DFT results

| Crystal | Space group | System | Method | Remark | Result |
|---|---|---|---|---|---|
| one Pd atom on free-standing pristine monolayer 1H-WSe2, at 4% biaxial tension | - | - | HSE06+rVV10 on r2SCAN+rVV10 geometries | not checked against measurements | barrier to pass through the sheet from where it lands 2.27 eV |
| atomic O adsorbed on Ir(111) precovered with 1.9 CH2CHCH2 per nm² | - | 1.03 nm² cell | optB88-vdW//rev-vdW-DF2 | the same calculation in rev-vdW-DF2 missed its lab check on clean surfaces | formation energy (against H2O(g) and H2(g)) 0.39 eV; change in adsorption energy from the clean surface (positive if weaker) 0.00 eV |
| (10-14)-oriented NiCl2 surface | - | reaction Ni(SMe2)* + 2 Cl* → Ni vacancy + NiCl2(SMe2)(g) at a top Ni atom (originally bonded to 5 Cl), 1.44 nm² surface cell | r2SCAN+rVV10 | not checked against measurements | desorption energy of the etch product 3.35 eV |
| Co(0001) with 1/4 ML of substitutional Zr in the topmost layer | - | - | RPBE | the added element's arrangement is assumed | work function 3.4 eV |
| the reaction H2* + F* → HF* + H* on Ru(0001) | - | - | r2SCAN+rVV10//rev-vdW-DF2 | the same calculation in rev-vdW-DF2 missed its lab check | activation barrier from the separately adsorbed reactants 0.52 eV |
| isolated Mg⁰–Cd⁰ atom pair | - | lowest electronic state located, positive if the negative end points away from Cd | scalar-relativistic r2SCAN | - | dipole moment (3 Å apart) -0.10 D |
| a free-standing (001) film of 6 cation layers cut from monoclinic (P21/c) Hf0.5Zr0.5O2 | - | Hf and Zr in alternate planes, with 2 NH3 taken up on each face per 27 Å² cell | r2SCAN+rVV10 | not checked against measurements | surface stress along the cell's 5.11 Å edge (positive if tensile) -0.85 N/m; surface stress perpendicular to the cell's 5.11 Å edge (positive if tensile) -0.98 N/m; magnitude of the shear surface stress along the cell's 5.11 Å edge 0.17 N/m |
| amorphous indium gallium zinc oxide with an atomic ratio of In:Ga:Zn = 4:2:3 | - | Zn atom (bonded to 4 O; 3.05 Å from the defect) at interstitial H (charge -1; as a hydroxyl; nearest metals In at 2.6 Å, In at 2.7 Å, In at 3.0 Å, Zn at 3.0 Å and In at 3.2 Å) | r²SCAN | not checked against measurements; a learned potential made the glass; metals trap two of the electrons, and in HSE06 such forms are almost never as stable as charge +1; without the cell's charged background, about 0.2 eV higher per unit of positive charge; with the core hole its sign may differ | initial-state Zn 1s binding-energy shift (relative to its element's mean in the defect-free film) 0.08 eV; initial-state Zn 1s binding-energy shift (relative to the same atom without the defect) -0.16 eV |
| Si0.5Ge0.5(100)-(2×1):H (one H bonded to each dimer atom) | - | band of the Ge-H stretch of GeH bonded to two Ge and Si (one mode per cell) at the reacting site after the step Si-H* + Hf(NMe2)4 → Si-Hf(NMe2)3* + HNMe2, cell area 1.2 nm² | r2SCAN+rVV10 | one random arrangement of the alloy; the product may have lower forms | mean length of the stretching bonds 1.549 Å; Cartesian force constant between the bond's two atoms (along the bond) 14.3 eV/Å² |
| bare NiAl(110) | - | surface Ni atom (bonded to 6 Al and 4 Ni, and to C of the adsorbate; level with the adsorbate-free surface's top heavy atom) beside reacted COS (split into CO (on Ni) and S (on Al and Ni)), coverage 1.08 per nm² | r2SCAN ΔSCF on r2SCAN+rVV10 geometries | its lab check passed, but had no case like this; other products may be lower | core-level Ni 2p3/2 binding energy (from the Fermi level, calibrated to one measured line) 853.78 eV; core-level Ni 2p3/2 binding-energy shift (relative to the substrate's own line) 0.90 eV; initial-state part of the Ni 2p3/2 shift (relative to the substrate's own line) 0.97 eV; final-state (screening) part of the Ni 2p3/2 shift (relative to the substrate's own line) -0.07 eV |
| CuAl2 | #140 | substitutional platinum impurity at the copper site | r²SCAN | - | Bader charge of Pt -3.89 e; magnetic moment of Pt 0.0 μB; relaxation volume 5.7 Å³; shortest Pt-Cu distance 2.50 Å; shortest Pt-Al distance 2.58 Å |
| CH3CH2C(O)CHCHCHCH + O → CH3CHC(O)CHCHCHCH + OH reaction with all species adsorbed on Rh(111) | - | - | RPBE//rev-vdW-DF2 | not checked against measurements | reaction energy (each species adsorbed separately) 0.21 eV |
| CCCCC on Al-terminated Al3Ta(110) | - | - | rev-vdW-DF2 | - | net Bader charge on the adsorbate -4.40 e; work function change on adsorption (one adsorbate per 1.4 nm²) 0.32 eV; highest harmonic wavenumber of the adsorbate 1679 cm-1 |
| α-cristobalite SiO2(101) surface with 4.9 single silanol groups per nm² | - | loss peak (mostly the O-H stretch of hydrogen-bonded OH bonded to Si; the lower in wavenumber of 2 such) in the infrared difference spectrum (after less before, reacting groups only, field normal to the surface, 20 cm-1 line width) of the step Hf-O-H* + SiCl4 → Hf-O-SiCl3* + HCl (earlier: HfCl4 binds at O-H and loses Cl as HCl, then H2O replaces the grafted group's Cl with OH, releasing HCl (three times)), cell area 1.6 nm² | r2SCAN+rVV10 | such values missed their lab check in r2SCAN+rVV10; the product may have lower forms | harmonic wavenumber 3331 cm-1 |
| reduced-density amorphous InGaZnO4 (ρ = 4.75 g cm⁻³) | - | O vacancy (charge +1; the missing O was bonded to 3 In; nearest metals In at 2.0 Å, In at 2.3 Å, In at 2.4 Å, Ga at 3.3 Å and Ga at 3.7 Å) | r²SCAN | not checked against measurements; a learned potential made the glass; this form is never the stable one in HSE06 | standard deviation of the whole ESR pattern from In, Ga and H hyperfine splittings 400.5 mT; standard deviation of the whole ESR pattern from In, Ga and H hyperfine splittings (without the nucleus that adds most) 55.8 mT; participation ratio of the spin (as a share of a cell of about 170 atoms) 0.047 |
| interstitial O in amorphous In-Ga-Zn oxide (In:Ga:Zn = 5:1:3) | - | at a site where it rests at charge 0 as a peroxide ion, with O bonded to Ga at 1.92 Å, In at 2.46 Å, In at 2.61 Å, and O bonded to Zn at 2.11 Å, In at 2.15 Å | HISS | a learned potential made the glass; not checked against measurements, and a related check on crystals missed; one site in one model | transition level below conduction band (0/-2) 1.16 eV; transition level above valence band (0/-2) 1.80 eV |